Calculated properties

[SevenNet-0+D3(BJ) (machine-learned potential)] Hg₄S₅Zn [I4̄m2, No. 119]: shear modulus (Hill average) = 12.11 GPa, Young's modulus (Hill average) = 33.92 GPa, elastic constant C11 = 77.23 GPa, elastic constant C12 = 38.45 GPa, elastic constant C13 = 52.95 GPa, elastic constant C33 = 71.75 GPa
[r2SCAN meta-GGA] AlSCl, neutral Al vacancy in a sheet, 36-atom cell (remark: doubtful): net spin moment of the cell = 3 μB, largest spin moment on one atom = 0.733 μB
[r2SCAN meta-GGA] Nb₃Ta [Fmmm, No. 69]: density of states within about 0.4 eV of the Fermi level = 1.365 states/eV per atom
[LDA+U] BaCrO₄(001) [Cmcm, No. 63], t_film = 11.9 Å (remark: doubtful: it includes the strain energy of another functional's geometry): surface energy = 0.3 J/m2
[LDA+U] CdCo₂F₆(101̄0) [P3̄1m, No. 162], t_film = 9.0 Å: magnetic moment = 0.7 μB/atom
[DFT (PBEsol)] Au2Al [Fm-3m], (110) surface, 4.2 Å film: work function = 4.8 eV
[DFT (PBEsol)] Na2AgCl3 [Immm]: elastic Debye temperature = 234.7 K
[r2SCAN meta-GGA] CoHfMnNb [F4̄3m, No. 216], neutral hafnium monovacancy, supercell of 32 atoms: density of states within about 0.4 eV of the Fermi level = 0.542 states/eV per atom, spin polarisation near the Fermi level = 41.59 %, net spin moment of the cell = 6.159 μB, largest spin moment on one atom = 1.387 μB
[WC] CuPd₃Zn(001) [Cmcm, No. 63], t_film = 8.1 Å (remark: doubtful: it includes the strain energy of another functional's geometry): surface energy = 1.7 J/m2
[DFT-LDA] HfZr2S3Te3 [P1], sheet, 1 layer: electron affinity = 5.3 eV
[DFT (PBEsol)] Mg2Zn3S4Se [I-4m2], P substituting for S (next to 4 Zn), 1 in 12: net spin moment of the cell = 1 μB, largest spin moment on one atom = 0.272 μB
[PET-MAD-S 1.6+D3(BJ) (machine-learned potential)] Cu2CdGeS4 [I-42m], B substituting for Ge, 1 in 4: substitution energy = 0.2 eV
[PET-OMat-S+D3(BJ) (machine-learned potential)] Al5GaN5P [R3]: transverse speed of sound in a polycrystal = 5.106 km/s, elastic Debye temperature = 741.4 K
[DFT-LDA] HfIrSb [P4̄2m, No. 111]: volume = 21 Å³/atom
[HSE06 hybrid DFT] La₂Sr(101̄0) [P3̄m1, No. 164], t_film = 6.6 Å: work function = 2.7 eV
[PET-MAD-S 1.6 (machine-learned potential)] Cs₂SbTl(010) [P2₁/m, No. 11], t_film = 7.1 Å: surface energy = 0.3 J/m2
[HSE06 hybrid DFT] KCNSe [P21/c], Cs substituting for K, 1 in 8: substitution energy = -0.1 eV
[HSE06 hybrid DFT] AlGa₂InSb₄ [P4̄2m, No. 111], neutral indium monovacancy, supercell of 32 atoms: calculated widest gap near the Fermi level = 0.473 eV, calculated gap between filled and empty levels = 0.000 eV
[PBEsol+DMFT] Cr₂MoN₄Nb [P3m1, No. 156], carbon at the nitrogen position (next to 3 Cr and 3 Nb), 1-in-16 replacement: largest lasting moment of a d shell in the paramagnet = 0.783 μB, largest instantaneous moment of a d shell = 2.062 μB
[r2SCAN meta-GGA] Cu₂FrRbTe₂(010) [Cm, No. 8], t_film = 6.5 Å: mean distance to the nearest neighbour = 2.774 Å, distance between the film's outermost nuclei = 4.898 Å, shortest distance between two atoms = 2.448 Å
[r2SCAN meta-GGA] TiCu3Al2 [P63/mmc]: density of states within about 0.4 eV of the Fermi level = 0.440 states/eV per atom
[HSE06 hybrid DFT] Mo2Ru3Co2 [P3m1], Ti substituting for Mo (site 1 of 4), 25% Ti: density of states within about 0.4 eV of the Fermi level = 0.600 states/eV per atom, spin polarisation near the Fermi level = -0.24 %, net spin moment of the cell = 7.567 μB, largest spin moment on one atom = 2.213 μB
[DFT (PBEsol)] H₆KLiNaRh [F4̄3m, No. 216]: static dielectric constant = 15
[r2SCAN+SOC] In₂RhS₄ [Imma, No. 74], nitrogen at the sulfur position (next to 3 In and 1 Rh), 1-in-16 replacement: density of states within about 0.4 eV of the Fermi level = 0.238 states/eV per atom
[DFT (PBEsol)] Cl₃CsGa(010) [P1̄, No. 2], t_film = 19.9 Å: mean distance to the nearest neighbour = 2.480 Å, distance between the film's outermost nuclei = 18.26 Å, shortest distance between two atoms = 2.211 Å
[r2SCAN+rVV10] WMo3S2Se6 [Pm], neutral Mo vacancy (site 3 of 3), 24-atom cell (remark: doubtful: the cell, or its vacuum, may be too small for this result): mean outward shift of the defect site's first shell of neighbours = 0.043 Å, largest shift of a host atom = 0.438 Å
[r2SCAN+rVV10] Ag₂Al₉Cu₂Ni₂ [P3m1, No. 156], iron at the copper position (site 2 of 2), 1-in-6 replacement: density of states within about 0.4 eV of the Fermi level = 0.213 states/eV per atom
[MACE-MPA-0+D3(BJ) (machine-learned potential)] SnGeBi4Te8 [Cm]: volume = 33 Å³/atom
[DFT (PBEsol)] Pd₉TeY₂ [P4/mmm, No. 123]: density of states within about 0.4 eV of the Fermi level = 0.524 states/eV per atom
[HSEsol+SOC] Sc2Pd2Sn [P4/mbm]: calculated band gap = 0.0 eV
[vdW-DF2] Ca₉In₃O₂ [P3̄m1, No. 164], tin at the indium position (site 2 of 2), 1-in-6 replacement: density of states within about 0.4 eV of the Fermi level = 0.657 states/eV per atom
[HSE06 hybrid DFT] Ga₃Mg₂Ni(010) [Cmcm, No. 63], t_film = 4.2 Å (remark: doubtful): density of states within about 0.2 eV of the Fermi level = 0.406 states/eV per atom